First-principles data

## ZrScAl (space group P3m1), (2,2) superlattice
revTPSS results
DOS near EF (about ±0.4 eV): 1.078 states/eV per atom

## Ti2Mn (space group I4/mmm)
v2-sregTM results
DOS near EF (about ±0.4 eV): 1.267 states/eV per atom

## Co2PtGa3 (space group P4/mmm)
r2SCAN-L results
DOS near EF (about ±0.4 eV): 0.402 states/eV per atom

## Nb₄P₂BN (space group P-3m1), (1,1) superlattice
rSCAN results
DOS near EF (about ±0.4 eV): 0.383 states/eV per atom

## AgHgAl2O4 (space group P-6m2)
r²SCAN results
DOS near EF (about ±0.4 eV): 0.301 states/eV per atom

## MoSi2-type Au₂Al
r²SCAN results
DOS near EF (about ±0.4 eV): 0.225 states/eV per atom
G_VRH: 29.91 GPa
VRH Young's modulus: 84.09 GPa
C11: 160.7 GPa
C12: 134.7 GPa
C13: 137.9 GPa

## La₂AgAuIn₆ (space group P4mm), (1,1) superlattice
HSE results
remark: doubtful: differences from other cells or methods may come from unequal k-meshes, smearings or other settings
DOS near EF (about ±0.4 eV): 0.267 states/eV per atom

## SrZnIn₂Sn (space group I4mm)
GGA-PBEsol results
DOS near EF (about ±0.4 eV): 0.302 states/eV per atom